DFT results

A (001) surface slab of Y2NiSi2 (thickness t ≈ 9 Å (ordered-cell indices)) was studied in r²SCAN, where its electronic DOS in a window of about ±0.2 eV centered on the Fermi energy equals 0.426 states/eV per atom.
Within PBEsol, the (010) surface plane of Sc3TeSe in P21/m (5.8 Å thick layer) (remark: doubtful: the cell's symmetry or starting geometry may have kept it from a lower structure) is found to have an electronic DOS in a window of about ±0.2 eV centered on the Fermi energy of 1.297 states/eV per atom.